## single K atom on suspended single-layer 1H-TaS2 with one V_S in the top face
rev-vdW-DF2 results
remark: the same calculation in r2SCAN+rVV10 missed its lab check; a site away from the opening is lower
binding energy at the most stable site, relative to the free atom (positive = bound): 3.05 eV
ΔE at the most stable site vs. bulk K: -2.22 eV
relative energy of the deepest site (zero: adatom on pristine sheet): 0.36 eV